Simulation summary

* hexagonal Mg$_{14}$CuAl (No. 187), neutral aluminum antisite on the magnesium site (next to 2 Cu and 10 Mg), simulation box of 48 atoms: DFT-LDA (remark: doubtful) density of states within about 0.4 eV of the Fermi level 0.316 states/eV per atom
* hexagonal BaAuGe (No. 187): PET-OMat-S (machine-learned potential) volume 28.8 Å³ per atom
* CV2 (P-3m1), P substituting for C, 1 in 9: optPBE-vdW (remark: doubtful: it includes the strain energy of another functional's geometry) substitution energy 1.80 eV
* (100) orthorhombic ordered MgS$_{0.5}$Se$_{0.5}$ surface (No. 59), 5.6 Å thick film: HSE06@PBE calculated band gap 1.38 eV
* tetragonal RuAl$_{2}$ (No. 139), bismuth atom occupying an aluminum lattice site, substitution level 1/18: AM05 (remark: doubtful: the moment doesn't fit the electron count, so bands are partly filled on this k-mesh) reflectance at 589 nm 45.55 %, refractive index at 589 nm 4.887, extinction coefficient at 589 nm 1.116, refractive index at 193 nm 1.890, extinction coefficient at 193 nm 3.020
* hexagonal NbS$_{2}$ (No. 187), 2D sheet, layer number N = 1: v2-sregTM density of states within about 0.2 eV of the Fermi level 0.947 states/eV per atom
* PtFeO$_{2}$, (11-20)-cut slab, slab thickness of about 8 Å, indexed in the ordered cell, Fe atoms nearest the surface replaced with Co: GGA-PBEsol density of states within about 0.2 eV of the Fermi level 0.933 states/eV per atom, spin polarisation near the Fermi level -30.09 %, largest spin moment on one atom 1.829 μB
* monoclinic ScBi$_{2}$SbTe$_{6}$ (No. 6), 2D sheet, layer number N = 1: r²SCAN+D3(BJ) formation energy -0.46 eV per atom